1. Sc3Se2S (space group Immm): r²SCAN enthalpy of formation -1.91 eV per atom